Computed values

Si$_{0.5}$Ge$_{0.5}$(100)-(2×1) slab with one H adsorbed on each atom of the surface dimers, reaction Si-H* + HfCl4 → Si-Cl* + HfHCl3, 1.22 nm² periodic slab, gas held at 10 Pa
functional: transition-state theory on ωB97M-V//r2SCAN+rVV10
remark: r2SCAN+rVV10 missed its lab check on sticking probabilities; one random arrangement of the alloy
log10(r$_{net}$ / s⁻¹) per site at 150 °C, competing reactions neglected: -8.4
log10(r$_{net}$ / s⁻¹) per site at 250 °C, competing reactions neglected: -6.8
log10(r$_{net}$ / s⁻¹) per site at 350 °C, competing reactions neglected: -5.8
log10(r$_{net}$ / s⁻¹) per site at 450 °C, competing reactions neglected: -5.0

magnesium interstitial in hydrogenated SiCN glass, 39 at.% hydrogen, charge state 0, averaged over the lowest-energy site in each cell
functional: r2SCAN+rVV10 on r2SCAN geometries
remark: not checked against measurements; the glass is a bond-switching model
solution energy referenced to bulk Mg: -0.21 eV
solution energy relative to a free magnesium atom: -2.03 eV

a-Al$_{2}$O$_{3}$ with a surface OH coverage of 7.2 per nm², MoCl5 adsorbed on a full inhibitor layer of iodoethane (bound by EtI + H* → C2H5* + HI; 4.5 per nm²), less one molecule per cell,, 1.11 nm² periodic slab, gas held at 10 Pa
functional: transition-state theory on rev-vdW-DF2//r2SCAN+rVV10
remark: not checked against measurements; a better pose may have been missed; one patch of a glass that a learned potential made; the slab has a lower form; with estimated vibrations
log10(θ) at adsorption-desorption equilibrium for the intact molecule, 400 °C, reactions ignored: -8.9

gaseous iPrCp, name: isopropylcyclopentadienyl radical
functional: ωB97M-V//ωB97X-D3(BJ)
remark: spin-contaminated
change in cation energy upon geometry optimization from the neutral structure (cation rearranges): -0.86 eV

beta-gallium sesquioxide, Al$_\text{Ga}$-O$_\text{i}$ complex, charge -1, spin 1/2, on the Ga site with 6 O at a mean 2.00 Å, about C1 symmetry, nucleus: Ga with 5 O at 1.87 to 2.00 Å, 2.0 Å from the atom with the most spin
functional: r2SCAN on HSE06 geometries
remark: this charge is never the stable one
e²qQ/h for ⁶⁹Ga: -17.0 MHz
∫(ρ↑ − ρ↓) dV over the atom's Voronoi cell: -0.009 electrons

gaseous MgH(OiPr), name: hydrido(isopropoxo)magnesium
functional: binary-encounter-Bethe (BEB) theory on Hartree-Fock orbitals with an ωB97M-V threshold
remark: not checked against measurements
total EI cross section (10 eV): 0.155 Å²
total EI cross section (12 eV): 0.829 Å²
total EI cross section (15 eV): 2.27 Å²
total EI cross section (20 eV): 5.26 Å²
total EI cross section (30 eV): 9.39 Å²
total EI cross section (50 eV): 12.6 Å²

zincite (zinc monoxide), P$_\text{O}$ defect, charge state q = 0, spin S = 1/2, defect density 1×10²⁰ cm⁻³
functional: HSE06 (partly with r2SCAN force constants) + T-matrix and Boltzmann transport
remark: the same calculation in r2SCAN missed its lab check; leaves out scattering by the defect's spin or reorientation; the change in the bonds probably reaches beyond the atoms calculated
average inverse phonon lifetime due to defects at 1.5 THz: 21 ns⁻¹
average inverse phonon lifetime due to defects at 2 THz: 81 ns⁻¹
average inverse phonon lifetime due to defects at 3 THz: 80 ns⁻¹
average inverse phonon lifetime due to defects at 4 THz: 62 ns⁻¹

Ru adsorbed on free-standing single-layer 2H-MoS$_{2}$
functional: rev-vdW-DF2
remark: not checked against measurements
E$_{f}$ (q = 0) vs. hcp Ru: 3.96 eV